Computed values

r2SCAN meta-GGA predicts that the (100) surface plane of TiAl2 in Pmmn, orthorhombic (6.2 Å film) has an E_vac − E_F of 3.69 eV.

r2SCAN+rVV10+SOC predicts that a neutral Zn interstitial in Ra2ZnBi2 in C2/c (30-atom cell, from the pure elements) (remark: doubtful: it includes the strain energy of another functional's geometry) has a formation energy of 1.08 eV.

DFT-LDA predicts that Ba6RuOsN6O in R3, rhombohedral has a magnetic moment of 0.00 μB per atom.

r2SCAN meta-GGA gives NbPd6Cu in P4/mmm, tetragonal a density of states N(E) averaged over approximately E_F ± 0.4 eV of 0.703 states/eV per atom.

r2SCAN meta-GGA gives the (311) surface plane of L12 Pt3Sn (6.0 Å film) an average nearest-neighbor distance of 2.682 angstrom, a vertical distance between the film's topmost and bottommost nuclei of 4.917 angstrom and a shortest interatomic distance d_min of 2.637 angstrom.

HSE06 hybrid DFT gives Ta5W4Mo in P4/mmm, tetragonal a computed VBM–CBM gap of 0.00 eV.

PBEsol+DMFT gives the neutral P_Ti defect in TiIrP in Pnma, orthorhombic (24-atom cell) a largest screened d-shell local moment in the paramagnetic phase of 0.111 μ_B and a largest unscreened (instantaneous) d-shell local moment of 1.614 μ_B.

DFT (PBEsol) gives a neutral Nb vacancy in Rb3NbSeTe3 in R3m (32-atom cell, from the pure elements) a formation energy of 2.51 eV.

r2SCAN meta-GGA gives the neutral V_La defect (next to 2 In and 10 La) in La7In in Fm-3m, cubic (32-atom cell) a density of states N(E) averaged over approximately E_F ± 0.4 eV of 1.388 states/eV per atom.

DFT (PBEsol) gives the (110) surface plane of BaCoTaO5 in C2/c, monoclinic (10.6 Å film) a magnetic moment of 0.50 μB per atom.

HSE06 hybrid DFT predicts that a (001) surface slab of Au5Zn2Ga2 (about 10 Å thick (on the ordered crystal's own axes), with Pt for the outermost Au) (remark: doubtful) has an E_vac − E_F of 4.23 eV.

DFT (PBEsol) predicts that Y3In3SeS5 in Cm has a volume of 25.1 Å^3/atom.